We ran PBE+U on Fe6GeO8 in Cc and found that its maximum local spin moment is 3.710 μB. When tetragonal perovskite PbVO3 (spins ferromagnetic) is calculated with LDA, the maximum local spin moment is 1.074 μB. We ran HSE06 on Y2MnCoO6 in P-6m2 (+2% biaxial strain in the (11-20) plane) (remark: not the ground state) and found that its maximum local spin moment is 3.270 μB. When RbAgCrO3 in Pnma is calculated with PBE+U, the maximum local spin moment is 2.120 μB. We ran PBE on Ta3FeAl2B in Fd-3m and found that its maximum local spin moment is 0.000 μB. When Mg4MnO5 in R-3m is calculated with PBEsol+U, the maximum local spin moment is 4.642 μB. We ran PBE on OsCoSi4 in Cmce and found that its maximum local spin moment is 0.000 μB. We ran PBEsol on La2FeAlO6 in R-3 (-0.5% biaxial strain in the (0001) plane) and found that its maximum local spin moment is 0.876 μB. We ran r2SCAN on huntite-type LaFe3B4O12 (+1.5% biaxial strain in the (0001) plane, other dimensions held) (remark: not the ground state) and found that its maximum local spin moment is 4.191 μB, its E_strained − E_unstrained is 6.429 meV/atom and its avg. in-plane stress (+ = tension) is 7.048 GPa. When HgMnTe2 in P-4m2 (+0.75% biaxial strain in the (001) plane) is calculated with PBE, the maximum local spin moment is 4.101 μB, the E_strained − E_unstrained is 0.385 meV/atom and the avg. in-plane stress (+ = tension) is 0.263 GPa. When Cd4Cr2O7 in P63/mmc is calculated with r2SCAN, the maximum local spin moment is 3.060 μB. We ran PBE on Mo3Mn2NiB in Fd-3m and found that its maximum local spin moment is 0.000 μB. We ran r2SCAN on CaP2Cr2O8 in R-3 and found that its maximum local spin moment is 3.760 μB. When Bi2RuFeO6 in R3 is calculated with r2SCAN, the maximum local spin moment is 3.925 μB. When Cu2MnFeO4 in C2/c is calculated with r2SCAN, the maximum local spin moment is 4.310 μB. We ran LDA+U on MnPO3 in C2/m and found that its maximum local spin moment is 4.483 μB.